Calculated properties

TiSi2 (Cmcm), O migration by the interstitial mechanism, in the fastest direction, along [001] | r²SCAN+rVV10 + harmonic transition-state theory on rescaled r²SCAN geometries and vibrations (remark: not checked against measurements; most of the impurity would be trapped at vacancies, so a measured diffusivity would be lower; reaching this path from the most stable site may cost more) | log10 of the diffusivity in m²/s (100 °C): -15.8 | log10 of the diffusivity in m²/s (400 °C): -11.6 | log10 of the diffusivity in m²/s (800 °C): -9.6 | activation energy of diffusion (Arrhenius slope at 400 °C): 0.70 eV | log10 of the diffusion prefactor D0 in m²/s (400 °C): -6.3
beta-Si3N4, complex of Si on the N site and Si on the N site (Si(N)–Si(N)), charge 0, on the N site with 3 Si at 1.73 Å, atom: Si with 4 N at 1.74 to 1.76 Å, 3.6 Å from the defect | HSE06 ΔSCF on r²SCAN geometries (remark: such values missed their lab check; the frozen core may make Si's shifts 10 to 20% too large) | core-level Si 2p binding-energy shift (relative to the perfect crystal): 0.22 eV
the reaction CHNH* → CH* + NH* on Si-terminated hexagonal MoSi2(10-11) | harmonic transition-state theory on RPBE//rev-vdW-DF2 (remark: the barrier may be too low, as DFT didn't follow the whole path) | log10 of the forward rate constant in s⁻¹ (200 °C): 1.8 | log10 of the forward rate constant in s⁻¹ (300 °C): 3.8 | log10 of the forward rate constant in s⁻¹ (400 °C): 5.3 | log10 of the backward rate constant in s⁻¹ (300 °C, per site at unit coverages): -0.1
bare Cu(111), reaction Ru(EtCp)(NC4H4) → Ru(EtCp)* + NC4H4* (Ru(EtCp)(NC4H4) = (ethylcyclopentadienyl)(pyrrolyl)ruthenium), 0.88 nm² cell | rev-vdW-DF2//r²SCAN+rVV10 (remark: r2SCAN+rVV10 missed its lab check on barriers; a lower, reacted state exists; crowded by its periodic images) | activation barrier (from the adsorbed state): 1.35 eV
m-HfO2, Ba substitutional on Hf (Ba(Hf)) | HSE06 | zero phonon line (electron capture at charge -1): 4.18 eV | relaxation energy (electron capture at charge -1): 1.47 eV | mean phonon energy (electron capture at charge -1): 70 meV | lower bound on the Huang Rhys factor (electron capture at charge -1): 21.1 | classical barrier to nonradiative capture (electron capture at charge -1): 1.25 eV | emission peak if radiative (electron capture at charge -1): 2.71 eV
bare W(110) slab, H2 adsorbed on a full inhibitor layer of acetic acid (bound by AcOH → C2H3O2* + ½ H2; 7.4 per nm²), lateral cell area: 1.48 nm² | transition-state theory on optB88-vdW//r²SCAN+rVV10 (remark: r2SCAN+rVV10 missed its lab check on layers' densities and losses) | log10 of the rate constant of molecular desorption in s⁻¹ (150 °C): 12.5 | log10 of the rate constant of molecular desorption in s⁻¹ (250 °C): 12.4 | log10 of the rate constant of molecular desorption in s⁻¹ (350 °C): 12.3 | log10 of the rate constant of molecular desorption in s⁻¹ (450 °C): 12.3
SiCl4 on GaN(0001) with the top Ga atoms 75% NH2- and 25% NH3-covered, coverage 0.95 per nm², reacted: split into SiNH2Cl3 (with NH2 from the surface, unbound) and Cl (on Ga), 1 Si-Cl bond opened | rev-vdW-DF2//r²SCAN+rVV10 (remark: not checked against measurements; the slab has an unscreened polarization field; other products may be lower) | reactive adsorption energy from the gas (negative if exothermic): -1.47 eV
tetragonal (P42/nmc) HfO2 with Si on 6.25% of the cation sites, clamped to the polar phase's (001) plane at -1% biaxial strain, in its own lowest orientation, one quasi-random Hf30Si2O64 cell | r²SCAN+rVV10 (remark: the tetragonal cell is distorted, and is tetragonal only on average) | mean Born effective charge of Si: 3.90 e | mean Born effective charge of Hf: 5.19 e | mean Born effective charge of O: -2.56 e
gas-phase dissociative ionization e⁻ + SnCl2(OMe) → SnCl(OMe) + Cl⁺ + 2 e⁻ | ωB97M-V//ωB97X-D3(BJ) (remark: not checked against measurements) | thermochemical threshold energy at 0 K: 14.77 eV
cubic ScAl3 (Pm-3m), Sc randomly substituted for Al, c = 2.9/100 per lattice site, or 4% relative to Al sites only | PBEsol | density: 3.09 g/cm³ | volume change from the perfect crystal with as many sites (uncertain by 0.5 points or more): 1.5 %
alpha-Al2O3 (R-3c), native Al interstitial (Al(i)), charge -2, spin 1/2, about C3 symmetry, nucleus: O with 3 Al at 1.75 to 1.80 Å, 2.96 Å from the atom with the most spin, mean of 3 alike | DD-PBE0 on HSE06 geometries (remark: the state is in doubt) | isotropic ¹⁷O hyperfine coupling a: -42.3 MHz | axial ¹⁷O hyperfine coupling b (A∥ = a + 2b): -7.11 MHz | net spin on the atom (in its Voronoi cell): 0.049 electrons
B-Ta2O5, Cr substitutional on Ta (Cr(Ta)) | HSE06 (remark: this method missed its lab check on levels) | zero phonon line (electron capture at charge -1): 2.84 eV | relaxation energy (electron capture at charge -1): 1.29 eV | mean phonon energy (electron capture at charge -1): 85 meV | lower bound on the Huang Rhys factor (electron capture at charge -1): 15.1 | classical barrier to nonradiative capture (electron capture at charge -1): 0.47 eV | emission peak if radiative (electron capture at charge -1): 1.55 eV
otherwise Br-covered Si(001)-2×1, reaction B2H6(g) → BH3* + BH3(g) (dissociative adsorption) at the two atoms of one dimer (bare Si and bare Si), 2.36 nm² cell | HSE06-D3(BJ)//r²SCAN+rVV10 (remark: r2SCAN+rVV10 missed its lab check on barriers; the saddle covers only part of the step) | activation barrier (from the adsorbed state): 0.20 eV | transition-state energy (relative to the separated reactants): -0.33 eV | overall barrier (largest rise from any state to a later one, desorption included): 0.56 eV
H_i near the a-Al2O3/a-InGa3Zn2O8 interface, amorphous Al2O3 layer, 2.6 Å away from interface 1, bonded to 1 oxygen when the charge is +1 and to 1 aluminum when it is -1 | HSE06 (remark: one site in one model; one charge is only metastable; this method missed its lab check) | transition level above valence band of amorphous InGa3Zn2O8 (+1/0): 5.82 eV | transition level below conduction band of amorphous InGa3Zn2O8 (+1/0): -2.96 eV | transition level above valence band of amorphous Al2O3 (+1/0): 5.52 eV | transition level below conduction band of amorphous Al2O3 (+1/0): -0.08 eV | transition level above valence band of amorphous InGa3Zn2O8 (+1/-1): 4.08 eV | transition level below conduction band of amorphous InGa3Zn2O8 (+1/-1): -1.22 eV
Si DB with three O nearest neighbours near the interface of SiO2/4H-SiC, polar faces, 4.6 Å into the amorphous SiO2 from interface 1, the Si face, (0001), of 4H-SiC against SiO2, total charge 0, reaction: Si• + H2O → Si-OH + H | HISS (remark: one path at one site in one model; not checked against measurements) | energy of the initial state relative to the neutral dangling bond alone and H2O in the gas: -0.08 eV | energy of the final state relative to the neutral dangling bond alone and H2O in the gas: -0.68 eV
MgCl2(10-14), reaction Mg* + Cl* + HBr(g) → MgBr* + HCl(g) at a top Mg atom (originally bonded to 5 Cl), 1.56 nm² cell | rev-vdW-DF2//r²SCAN+rVV10 (remark: not checked against measurements) | reaction energy of the ligand's uptake: 0.01 eV